crystal	space group	theory	result
In2Zr(BO3)2	R-3	a calculation of effective masses (r2SCAN on HSE06's structure, without spin-orbit coupling)	smallest principal effective mass of holes 3.12 m_0; maximum eigenvalue of the hole effective-mass tensor 5.18 m_0; splitting between the top two valence bands at the VBM 2.29 eV; smallest splitting between the lowest and next conduction bands near the conduction band minimum 0.83 eV; minimum splitting between the top two valence bands near the VBM 1.90 eV; energy separation between the CBM and the opposite-spin conduction band edge 0.00 eV
I-Cu2WS4	-	a calculation of effective masses (r2SCAN on HSE06+D3's structure, without spin-orbit coupling)	smallest principal effective mass of holes 1.09 m_0; maximum eigenvalue of the hole effective-mass tensor 1.60 m_0; splitting between the top two valence bands at the VBM 0.10 eV; smallest splitting between the lowest and next conduction bands near the conduction band minimum 0.06 eV; minimum splitting between the top two valence bands near the VBM 0.00 eV; energy separation between the CBM and the opposite-spin conduction band edge 0.00 eV
LaTeCl	P4/nmm	a calculation of effective masses (r2SCAN on HSE06+D3's structure, without spin-orbit coupling)	smallest principal effective mass of holes 0.64 m_0; maximum eigenvalue of the hole effective-mass tensor 1.14 m_0; splitting between the top two valence bands at the VBM 0.07 eV; smallest splitting between the lowest and next conduction bands near the conduction band minimum 1.06 eV; minimum splitting between the top two valence bands near the VBM 0.00 eV
Ga3O3(AsO4)	R3m	a calculation of effective masses (r2SCAN on HSE06's structure, without spin-orbit coupling)	smallest principal effective mass of holes 5.34 m_0; maximum eigenvalue of the hole effective-mass tensor 6.37 m_0; splitting between the top two valence bands at the VBM 0.36 eV; smallest splitting between the lowest and next conduction bands near the conduction band minimum 3.70 eV; minimum splitting between the top two valence bands near the VBM 0.00 eV
Mg6SbPN2	P4/mmm	a calculation of effective masses (r2SCAN on HSE06's structure, without spin-orbit coupling)	smallest principal effective mass of holes 0.12 m_0; maximum eigenvalue of the hole effective-mass tensor 0.95 m_0; splitting between the top two valence bands at the VBM 0.23 eV; smallest splitting between the lowest and next conduction bands near the conduction band minimum 0.00 eV; minimum splitting between the top two valence bands near the VBM 0.17 eV; energy separation between the CBM and the opposite-spin conduction band edge 0.00 eV
In4GeSiS4	P-3m1	a calculation of effective masses (r2SCAN on HSE06's structure, without spin-orbit coupling)	smallest principal effective mass of holes 0.36 m_0; splitting between the top two valence bands at the VBM 0.00 eV; smallest splitting between the lowest and next conduction bands near the conduction band minimum 0.11 eV; minimum splitting between the top two valence bands near the VBM 0.00 eV; energy separation between the CBM and the opposite-spin conduction band edge 0.00 eV; magnitude of the exchange splitting of the valence band edge 0.00 eV
chalcopyrite AgAlS2	I-42d	a calculation of effective masses (r2SCAN on HSE06's structure, without spin-orbit coupling)	smallest principal effective mass of holes 1.87 m_0; maximum eigenvalue of the hole effective-mass tensor 3.80 m_0; splitting between the top two valence bands at the VBM 0.40 eV; r2SCAN minimum direct CB1–CB2 splitting near the CBM 0.70 eV; minimum splitting between the top two valence bands near the VBM 0.23 eV
Sc2TeO6	P-31m	a calculation of effective masses (r2SCAN on HSE06's structure, without spin-orbit coupling)	smallest principal effective mass of holes 0.641 m_0; maximum eigenvalue of the hole effective-mass tensor 3.516 m_0; splitting between the top two valence bands at the VBM 0.60 eV
LaCd2SbO6	R3	a calculation of effective masses (r2SCAN on HSE06's structure, without spin-orbit coupling)	smallest principal effective mass of holes 4.12 m_0; maximum eigenvalue of the hole effective-mass tensor 4.21 m_0; splitting between the top two valence bands at the VBM 0.15 eV; smallest splitting between the lowest and next conduction bands near the conduction band minimum 2.79 eV; minimum splitting between the top two valence bands near the VBM 0.00 eV
xenotime-type ScAsO4	-	a calculation of effective masses (r2SCAN on HSE06's structure, without spin-orbit coupling)	smallest principal effective mass of holes 2.12 m_0; maximum eigenvalue of the hole effective-mass tensor 6.23 m_0; splitting between the top two valence bands at the VBM 0.40 eV; smallest splitting between the lowest and next conduction bands near the conduction band minimum 0.77 eV; minimum splitting between the top two valence bands near the VBM 0.07 eV
BaSrO2	P63/mmc	a calculation of effective masses (r2SCAN on HSE06's structure, without spin-orbit coupling)	smallest principal effective mass of holes 0.70 m_0; maximum eigenvalue of the hole effective-mass tensor 2.03 m_0; splitting between the top two valence bands at the VBM 0.51 eV; smallest splitting between the lowest and next conduction bands near the conduction band minimum 0.66 eV; minimum splitting between the top two valence bands near the VBM 0.10 eV; energy separation between the CBM and the opposite-spin conduction band edge 0.00 eV
LaZn3N3	P63/m	a calculation of effective masses (r2SCAN on HSE06's structure, without spin-orbit coupling)	smallest principal effective mass of holes 0.21 m_0; maximum eigenvalue of the hole effective-mass tensor 1.17 m_0; splitting between the top two valence bands at the VBM 1.23 eV; smallest splitting between the lowest and next conduction bands near the conduction band minimum 0.51 eV; minimum splitting between the top two valence bands near the VBM 0.99 eV; direction-averaged effective mass of electrons or holes, whichever is heavier (r2SCAN) 0.47 m_0
AuAlO2	I-4m2	r2SCAN meta-GGA	smallest principal effective mass of holes 0.81 m_0; splitting between the top two valence bands at the VBM 1.41 eV; smallest splitting between the lowest and next conduction bands near the conduction band minimum 3.10 eV; minimum same-k energy spacing between the topmost valence band and the next near the valence band maximum in r²SCAN 1.39 eV
half-Heusler LiMgSb	F-43m	a calculation of effective masses (r2SCAN on HSE06's structure, without spin-orbit coupling)	smallest principal effective mass of holes 0.47 m_0; maximum eigenvalue of the hole effective-mass tensor 0.47 m_0; splitting between the top two valence bands at the VBM 0.00 eV; smallest splitting between the lowest and next conduction bands near the conduction band minimum 0.92 eV; minimum splitting between the top two valence bands near the VBM 0.00 eV; direction-averaged effective mass of electrons or holes, whichever is heavier (r2SCAN) 0.47 m_0
ordered Mg0.5Cd0.5S	P3m1	a calculation of effective masses (r2SCAN on HSE06's structure, without spin-orbit coupling)	smallest principal effective mass of holes 0.92 m_0; maximum eigenvalue of the hole effective-mass tensor 4.54 m_0; splitting between the top two valence bands at the VBM 0.00 eV; r2SCAN minimum direct CB1–CB2 splitting near the CBM 1.79 eV; minimum splitting between the top two valence bands near the VBM 0.00 eV
ZrGeTe4	Cmc21	a calculation of effective masses (r2SCAN on HSE06+D3's structure, without spin-orbit coupling)	smallest principal effective mass of holes 0.32 m_0; maximum eigenvalue of the hole effective-mass tensor 0.82 m_0; splitting between the top two valence bands at the VBM 0.25 eV; smallest splitting between the lowest and next conduction bands near the conduction band minimum 0.00 eV; minimum splitting between the top two valence bands near the VBM 0.14 eV
CaCdGe2N4	I-4	a calculation of effective masses (r2SCAN on HSE06's structure, without spin-orbit coupling)	smallest principal effective mass of holes 2.37 m_0; maximum eigenvalue of the hole effective-mass tensor 2.78 m_0; splitting between the top two valence bands at the VBM 0.52 eV; smallest splitting between the lowest and next conduction bands near the conduction band minimum 2.12 eV; minimum splitting between the top two valence bands near the VBM 0.24 eV
InOCl	Pmmn	a calculation of effective masses (r2SCAN on HSE06+D3's structure, without spin-orbit coupling)	smallest principal effective mass of holes 0.75 m_0; maximum eigenvalue of the hole effective-mass tensor 14.39 m_0; splitting between the top two valence bands at the VBM 0.00 eV; smallest splitting between the lowest and next conduction bands near the conduction band minimum 2.57 eV; minimum splitting between the top two valence bands near the VBM 0.00 eV
HfSiO4	I41/amd	a calculation of effective masses (r2SCAN on HSE06's structure, without spin-orbit coupling)	smallest principal effective mass of holes 1.89 m_0; maximum eigenvalue of the hole effective-mass tensor 6.03 m_0; splitting between the top two valence bands at the VBM 0.56 eV; smallest splitting between the lowest and next conduction bands near the conduction band minimum 0.00 eV; minimum splitting between the top two valence bands near the VBM 0.18 eV
SrCaCdO3	C2/m	a calculation of effective masses (r2SCAN on HSE06's structure, without spin-orbit coupling)	smallest principal effective mass of holes 0.66 m_0; maximum eigenvalue of the hole effective-mass tensor 8.94 m_0; splitting between the top two valence bands at the VBM 0.17 eV; smallest splitting between the lowest and next conduction bands near the conduction band minimum 3.31 eV; minimum splitting between the top two valence bands near the VBM 0.01 eV
MgZnSn2O6	R3	a calculation of effective masses (r2SCAN on HSE06's structure, without spin-orbit coupling)	smallest principal effective mass of holes 3.09 m_0; maximum eigenvalue of the hole effective-mass tensor 3.26 m_0; splitting between the top two valence bands at the VBM 0.22 eV; smallest splitting between the lowest and next conduction bands near the conduction band minimum 4.13 eV; minimum splitting between the top two valence bands near the VBM 0.06 eV; energy separation between the CBM and the opposite-spin conduction band edge 0.00 eV
AuAlS3	Pmma	a calculation of effective masses (r2SCAN on HSE06+D3's structure, without spin-orbit coupling)	smallest principal effective mass of holes 0.48 m_0; maximum eigenvalue of the hole effective-mass tensor 5.95 m_0; splitting between the top two valence bands at the VBM 0.44 eV; smallest splitting between the lowest and next conduction bands near the conduction band minimum 0.74 eV; minimum splitting between the top two valence bands near the VBM 0.39 eV; energy separation between the CBM and the opposite-spin conduction band edge 0.00 eV
CdO	P42/mnm	a calculation of effective masses (r2SCAN on HSE06's structure, without spin-orbit coupling)	smallest principal effective mass of holes 0.25 m_0; maximum eigenvalue of the hole effective-mass tensor 2.14 m_0; splitting between the top two valence bands at the VBM 0.23 eV; smallest splitting between the lowest and next conduction bands near the conduction band minimum 4.17 eV; minimum splitting between the top two valence bands near the VBM 0.14 eV; energy separation between the CBM and the opposite-spin conduction band edge 0.00 eV
rhombohedral LaAlO3	R-3c	a calculation of effective masses (r2SCAN on HSE06's structure, without spin-orbit coupling)	smallest principal effective mass of holes 1.46 m_0; maximum eigenvalue of the hole effective-mass tensor 2.05 m_0; splitting between the top two valence bands at the VBM 0.92 eV; smallest splitting between the lowest and next conduction bands near the conduction band minimum 0.00 eV; minimum splitting between the top two valence bands near the VBM 0.01 eV